Computed values

cubic Ag3Ga3Te2O12 (Ia-3d, cubic) by r2SCAN meta-GGA -> formation enthalpy -1.22 eV per atom
monoclinic Sc4Hf2N5 (C2/m, monoclinic) by r2SCAN meta-GGA -> modulus of elasticity in shear 144 GPa, modulus of elasticity in tension 346 GPa